[DD-PBE0 on HSE06 geometries] C (space group Fd-3m), Ge on C's site next to a vacancy of C, charge +1, spin 1/2, about C2h symmetry, nucleus: C with 3 C at 1.51 to 1.53 Å and 1 Ge at 2.02 Å, with the most spin, mean of 2 alike: A_iso(¹³C) = 78.7 MHz, dipolar part of the ¹³C hyperfine interaction, (A∥ − A_iso)/2 = 25.7 MHz, integrated spin magnetization in the atom's Voronoi volume = 0.219 electrons
[HSE06] 4H-silicon carbide (space group #186), Cl substitutional on C next to a P substitutional on Si, 4H polytype, charge -1, spin 1/2, on the hexagonal site of C and the quasi-cubic site of Si, about C1 symmetry, nucleus: C with 4 Si at 1.83 to 1.89 Å, 1.83 Å from the atom with the most spin: A_iso(¹³C) = 27.2 MHz, dipolar part of the ¹³C hyperfine interaction, (A∥ − A_iso)/2 = 2.52 MHz, integrated spin magnetization in the atom's Voronoi volume = 0.033 electrons, PAW-sphere s spin population of the atom = 0.004 electrons, l = 1 component of the spin population in the atom's PAW sphere = 0.008 electrons